r²SCAN run on orthorhombic Al12 Ba3 S20 in #31, (130)-oriented surface finished: surface energy = 0.61 J/m2
r²SCAN run on VCr2 in I4/mmm, (105) surface finished: surface energy = 2.69 J/m2
r²SCAN run on trigonal Cs1 La2 Ru1 Te2 in #164, (101̄0)-oriented surface (remark: perhaps lowered by a distortion) finished: surface energy = 0.16 J/m2
r2SCAN+rVV10 run on cubic bismuth(III) sulfide in #206, (111)-oriented surface finished: surface energy = 0.42 J/m2
r²SCAN run on monoclinic N9 Ra2 Zr6 in #14, (100)-oriented surface finished: surface energy = 0.29 J/m2
r²SCAN run on monoclinic Ba2 O8 Ti1 Zr2 in #8, (001)-oriented surface finished: surface energy = 1.06 J/m2
r²SCAN run on rhombohedral Al3 Cr1 Zr2 in #166, (213̄1)-oriented surface finished: surface energy = 1.87 J/m2
r²SCAN run on hexagonal Al3 Mn1 Ta2 in #194, (101̄0)-oriented surface finished: surface energy = 2.05 J/m2